DFT-r2SCAN gives O vacancy with added H near the amorphous Al2O3/amorphous InGaZn4O7 interface (at a depth of 6.4 Å in amorphous InGaZn4O7 from interface 1) (remark: one site in one model; one charge is only metastable; the glass itself may hold the carrier; the passivant doesn't stay bonded at the defect; includes a wider rearrangement of the stack; the same calculation in HSE06 missed its lab check) a (+3/+2) charge transition level above the a-InGaZn4O7 VBM of 1.38 eV.